compound & case & functional & remark & bonded O–Ga distance [Å] & O(surface)-B(adsorbate) bond distance [Å] \\
\hline
clean β-Ga$_{2}$O$_{3}$(010) surface & surface O atom (bonded to 2 Ga, and to B of the adsorbate; 0.2 Å above the adsorbate-free surface's top heavy atom) beside reacted BCl3 (split into BCl2 (on Ga and O) and Cl (on Ga)), 0.73 nm⁻² coverage & r2SCAN+rVV10 & the surface is metastable, as it has a lower form; other products may be lower & 1.95 & 1.49 \\